Computed values

r2SCAN+rVV10 predicts that the band of the rock of NH2 bonded to Si (the lower in wavenumber of 2 such; one mode per cell) at the reacting site after the step N-H* + HfI4 → N-HfI3* + HI on β-Si3N4(0001) surface terminated with 6.0 NH2 and 6.0 NH per nm² (cell covering 1.5 square nanometres) (remark: not checked against measurements; the product may have lower forms) has an infrared intensity I_⊥ (per cell, field perpendicular to the surface plane) of 2.2 km/mol.

rev-vdW-DF2 predicts that an ordered monolayer of the thiol C18H38S (R-SH → RS* + ½ H2, R = octadecyl) on bare W(110) (remark: not checked against measurements; a small difference, which magnifies errors) has an energy change per molecule added on taking the packing density from 3.54 to 4.04 per nm² (negative if energy is released) of -3.7 eV and an energy change per molecule added on taking the packing density from 4.04 to 4.72 per nm² (negative if energy is released) of -4.0 eV.

r²SCAN predicts that K_Al in ScAl (Pm-3m, #221) has a K Bader charge of 0.44 e, a μ(K) of 0 μ_B, a relaxation volume of 22.8 Å³, a nearest K–Sc separation of 3.00 angstrom and a nearest K–Al separation of 3.35 angstrom.

r2SCAN on r2SCAN+rVV10 geometries predicts that a W atom (in Cl5W; bonded to 5 Cl, and to O of the surface) of reacted WCl6 (split into Cl5W (on Hf and O) and Cl (on Hf)) on a-HfO2 (6.7 OH/nm²) (θ = 0.84 nm⁻²) (remark: one small patch, and a learned potential made the glass; other products may be lower; less sure, as electrons probably drifted into a level that the hole pulls down) has a q_Bader(W) with the core hole (hole charge included) of 2.26 e and an adsorbate's uptake of Bader electrons in response to core ionisation (overstates the charge transfer) of 0.38.

RPBE//r2SCAN+rVV10 gives the reaction CCl4(g) → CCl3* + Cl* (dissociative adsorption; CCl3 goes to the As atom and Cl to the Ga atom) at two top atoms that face each other across a trough (bare Ga and bare As) on GaAs(110) clean surface (cell cross-section 1.35 nm² parallel to the surface) (remark: r2SCAN+rVV10 missed its lab check on barriers; its electronic state is in doubt; the path was followed in a higher electronic state) an energy barrier measured from the adsorbed state of 0.56 eV, a ΔE_TS with reactants at infinite separation as reference of 0.84 eV, a reverse reaction barrier of 1.12 eV and an energetic span of the reaction path (largest rise from any state to a later one) of 0.84 eV.

LAK on r2SCAN geometries gives an In atom (bonded to 5 O; 2.56 Å from the defect) at an O vacancy holding one H (charge -1; as H on metal; the missing O was bonded to 1 In and 3 Zn; nearest metals Zn at 1.9 Å, Zn at 2.1 Å, In at 2.3 Å, Zn at 2.4 Å and Zn at 2.8 Å) in a-InZnO (In:Zn = 1:2) (remark: such values missed their lab check, which had only other elements; a learned potential made the glass; it may ionize in a larger cell; metals trap two of the electrons, and in HSE06 such forms are almost never as stable as charge +1) a quadrupole coupling constant C_Q of ¹¹⁵In of 78 MHz.

r²SCAN gives F at the Σ11 (113)[1-10] symmetric tilt grain boundary in fcc Au (one solute atom per 0.71 nm²) (remark: only its sign was checked against measurements) a Δ(2γ_int) per solute atom in the Rice-Wang model, solute in the as-cleaved position (negative = embrittling) of -0.68 eV and a change in work of separation per area, solute retained at the site exposed by cleavage of -0.15 J/m².

HSE06 on r2SCAN geometries predicts that an O atom (bonded to 1 In and 2 Ga; 2.82 Å from the defect) at interstitial H (charge -1; as H on metal; nearest metals Ga at 1.6 Å, Ga at 2.3 Å, Ga at 2.4 Å, Ga at 2.9 Å and In at 3.2 Å) in a-InGaO (In:Ga = 1:5) (remark: such values missed their lab check; a learned potential made the glass; usually not the lowest form at this charge) has a ¹⁷O C_Q of 6.20 MHz.

transition-state theory on RPBE//r2SCAN+rVV10 predicts that the reaction H2S(g) → SH* + H* (dissociative adsorption; SH goes to the Ga atom and H to the P atom) at the two atoms of one dimer (bare Ga and bare P) on GaP(001)-2×4 mixed-dimer surface, clean (calculated in a cell of 2.36 square nanometers) (remark: r2SCAN+rVV10 missed its lab check on barriers) has a base-10 logarithm of the forward reaction rate (s⁻¹ per vacant site) for the gaseous reactant at 1 Torr and 400 °C of 1.4, a base-10 logarithm of the forward reaction rate (s⁻¹ per vacant site) for the gaseous reactant at 1 Torr and 550 °C of 1.7 and a base-10 logarithm of the forward reaction rate (s⁻¹ per vacant site) for the gaseous reactant at 1 Torr and 700 °C of 1.9.

harmonic transition-state theory on r2SCAN+rVV10//rev-vdW-DF2 predicts that N2O* → N2* + O* on Mo(110) precovered with 1.8 CH2CHCHCH2/nm² (1.12 nm² of surface per periodic cell) (remark: the same calculation in rev-vdW-DF2 missed its lab check on clean surfaces' barriers; the layer rearranges into a higher form than its reference, and a lower one may exist; an adsorbed state may be short-lived; it may split as it lands; the layer has a lower arrangement that the search missed; no saddle, as the path falls straight to the products) has a log10 of the forward rate constant in s⁻¹ at 200 °C of 13.0, a log10 of the forward rate constant in s⁻¹ at 300 °C of 13.1 and a log10 of the forward rate constant in s⁻¹ at 400 °C of 13.1.

transition-state theory on r2SCAN+rVV10 gives the reaction Si2H6(g) + Cl* → SiH3* + SiH3Cl(g) (exchange with a surface group; the two bonds swap partners) at a surface Sn atom next to Ge on Cl-covered Ge(001)-2×1 (2.56 nm² cell) (remark: not checked against measurements) a log₁₀ of the rate of crossing the barrier from the gas, per free site, in s⁻¹, at p = 1 Torr and T = 300 °C of -13.1, a log₁₀ of the rate of crossing the barrier from the gas, per free site, in s⁻¹, at p = 1 Torr and T = 400 °C of -10.9, a log₁₀ of the rate of crossing the barrier from the gas, per free site, in s⁻¹, at p = 1 Torr and T = 500 °C of -9.2, a log₁₀ of the first-order rate constant for reaction from the adsorbed state, in s⁻¹, at 300 °C of -4.1, a log₁₀ of the first-order rate constant for reaction from the adsorbed state, in s⁻¹, at 400 °C of -1.6 and a log₁₀ of the first-order rate constant for reaction from the adsorbed state, in s⁻¹, at 500 °C of 0.2.

HSE06 on r2SCAN geometries predicts that an O atom (bonded to 1 Ga and 2 Zn; 3.30 Å from the defect) at an O vacancy (charge 0; the missing O was bonded to 1 Ga and 3 Zn; nearest metals Zn at 1.6 Å, Zn at 1.7 Å, Ga at 1.8 Å, Zn at 2.3 Å and Zn at 3.5 Å) in a-GaZnO (Ga:Zn = 1:2) (remark: such values missed their lab check; a learned potential made the glass) has a ¹⁷O C_Q of 5.81 MHz.

r²SCAN gives Li on Be's site next to interstitial H in wurtzite BeO (P63mc) (charge 0, Cs symmetry, local vibrational mode: the only one, mainly a stretch of O-H) a fraction of the mode's kinetic energy localized on the defect's H atom of 0.95, a fractional contribution to the kinetic energy of the mode from one oxygen atom located 0.96 Å from the defect hydrogen of 0.05 and a polar angle θ of the displacement relative to c (defect H) of 10 °.

PBEsol predicts that HfO2, tetragonal, S.G. P42/nmc, cation sites 9.38% Ga and 9.38% V (0 GPa, Hf26Ga3V3O64 quasirandom supercell, single configuration) (remark: not checked against measurements; the tetragonal cell is distorted, and is tetragonal only on average) has a calculated band gap E_g (counting any defect levels) of 2.11 eV.

RPBE + harmonic transition-state theory on rescaled rev-vdW-DF2 geometries and vibrations gives O migration (outward) at ScSi(010) (Sc termination) (axes c < a < b, the most weakly bound atom of an adsorbed layer of 5.2 O atoms/nm² (3 per cell), with the others left on the surface, from its most stable site up to 2.15 Å deep to that on the surface) (remark: not checked against measurements) a decimal logarithm of the rate constant k in reciprocal seconds at 200 °C of 6.7, a decimal logarithm of the rate constant k in reciprocal seconds at 300 °C of 7.9 and a decimal logarithm of the rate constant k in reciprocal seconds at 400 °C of 8.7.

HSE06 on r2SCAN geometries gives a Ga atom (bonded to 4 O; 2.79 Å from the defect) at interstitial H (charge +1; as a hydroxyl; nearest metals In at 2.6 Å, In at 2.7 Å, In at 2.7 Å, Ga at 2.8 Å and In at 3.0 Å) in amorphous In-Ga-Zn-O (In:Ga:Zn = 3:2:1) (remark: such values missed their lab check; a learned potential made the glass) a ⁷¹Ga quadrupolar coupling constant C_Q of 23.8 MHz.